r²SCAN run on Ag2 Ba1 In2(012) surface [Pnma] finished: specific surface energy = 0.73 J/m²
r²SCAN run on Cu2 O1 Sc6(10-2) surface [P21/c] finished: specific surface energy = 1.68 J/m²
r²SCAN run on Al3 Ru1 Th2(21-30) surface [P63/mmc] (remark: perhaps lowered by a distortion) finished: specific surface energy = 1.41 J/m²
r²SCAN run on Co4 Fe1 Th1(10-10) surface [P-6m2] finished: specific surface energy = 1.83 J/m²
r²SCAN run on Ag4 Ba1 Mg6(10-10) surface [P-6m2] finished: specific surface energy = 0.70 J/m²
r²SCAN run on Cu1 Er3 Ga3(100) surface [C2/m] finished: specific surface energy = 1.35 J/m²
r²SCAN run on Chevrel phase InMo6Se8 [R-3], (11-20) surface finished: specific surface energy = 0.39 J/m²
r²SCAN run on W7Mo24Fe [Fm-3m], (100) surface finished: specific surface energy = 3.56 J/m²
r²SCAN run on Ag8 Al4 Pr1(101) surface [I4/mmm] finished: specific surface energy = 1.13 J/m²
r²SCAN run on Hf1 N1 Zr1(111) surface [Pmn21] finished: specific surface energy = 2.12 J/m²
r²SCAN run on Hg2 In1 Zr5(114) surface [I4/mmm] finished: specific surface energy = 1.48 J/m²
r²SCAN run on In1 Pt6 Zn1(111) surface [Fm-3m] finished: specific surface energy = 1.45 J/m²
r²SCAN run on Al7 O48 Rh1 Y24(-111) surface [P1] finished: specific surface energy = 1.14 J/m²
r2SCAN+rVV10 run on alpha-SnS(100) surface [Pnma] finished: specific surface energy = 0.27 J/m²
r²SCAN run on Zn2Si2SbAs3 [C2], (001) surface (remark: may be polar) finished: specific surface energy = 0.86 J/m²
r²SCAN run on Ti3ON [C2/m], (131) surface finished: specific surface energy = 1.55 J/m²
r²SCAN run on Ag1 Fe1 S2(101) surface [I-42d] finished: specific surface energy = 0.87 J/m²
r²SCAN run on As12 Be8 Bi1 P3 Sn8(221) surface [C2] (remark: may be polar) finished: specific surface energy = 0.85 J/m²
r²SCAN run on B16 Co1 Nb15(001) surface [Cmm2] finished: specific surface energy = 3.01 J/m²
r²SCAN run on HfPdGe [Pnma], (101) surface finished: specific surface energy = 2.04 J/m²
r²SCAN run on Cs2 K4 O5 Zn2(110) surface [P42/mnm] finished: specific surface energy = 0.37 J/m²
r²SCAN run on Ag1 Pt7(311) surface [Fm-3m] finished: specific surface energy = 1.88 J/m²
r²SCAN run on Ir5 Mo3(100) surface [Amm2] finished: specific surface energy = 2.73 J/m²
r²SCAN run on Ca1 Ga2 Te4(010) surface [Cccm] finished: specific surface energy = 0.29 J/m²